DFT results

[r2SCAN+rVV10] P4O6 in P21/m, (10-2) surface: E_surf = 0.1 J m-2
[r²SCAN] Ba8Sr8HfTi15O48 in I4mm, (112) surface: E_surf = 1.5 J m-2
[GGA-PBEsol] (331) cubic LiTiCoGe surface in F-43m, no spin (remark: may be polar): E_surf = 2.0 J m-2
[r2SCAN+rVV10] (001) monoclinic In5Bi2Te surface in Cm: E_surf = 0.4 J m-2
[r²SCAN] (111) monoclinic HfTa11Si24 surface in C2: E_surf = 2.0 J m-2
[r²SCAN] Pd2Te in Cmc21, (150) surface: E_surf = 0.5 J m-2
[r²SCAN] (310) monoclinic Ta5Os surface in C2/m: E_surf = 2.8 J m-2
[r2SCAN+rVV10] (01-15) rhombohedral Zr4O surface in R-3: E_surf = 2.3 J m-2
[r²SCAN] (110) tetragonal Sc16RhAl47 surface in I4/mmm: E_surf = 1.5 J m-2
[r²SCAN] BaTa4O6 in P4/mmm, (100) surface: E_surf = 1.6 J m-2
[r²SCAN] (20-25) rhombohedral magnesium zirconium trioxide surface in R-3: E_surf = 1.3 J m-2
[r2SCAN+rVV10] AgCuHgSnTe4 in I-4, (105) surface: E_surf = 0.5 J m-2
[r²SCAN] (221) orthorhombic Mn5Ga3 surface in Cmmm: E_surf = 1.3 J m-2
[r²SCAN] (01-12) rhombohedral Co3Ru4 surface in R-3m: E_surf = 2.6 J m-2
[r2SCAN+rVV10] (100) half-Heusler YNiBi surface, no spin (remark: may be polar): E_surf = 1.4 J m-2
[r²SCAN] (0001) trigonal SrCd2As2 surface in P-3m1: E_surf = 0.5 J m-2